Computed values

compound & system & functional & remark & net number of unpaired spins (0.35 Å apart) & net number of unpaired spins (0.4 Å apart) \\
\hline
single gas-phase pair of neutral Ga and Cs atoms & unrestricted formalism, lowest electronic state obtained & scalar-relativistic PBE0 & unlike r2SCAN's & 2 & 2 \\